DFT results

face-centered cubic Ag; RPBE; bulk modulus: 72 GPa; vs expt.: bulk modulus = 101 GPa
monoclinic Li4Cd2SiGeO8 (Pm, No. 6); GGA-PBEsol; bulk modulus: 83 GPa
tetragonal AlBP2 (P-4m2, No. 115); GGA-PBEsol; bulk modulus: 115 GPa
monoclinic Na2ZnGeO4 (C2/m, No. 12); GGA-PBE; bulk modulus: 110 GPa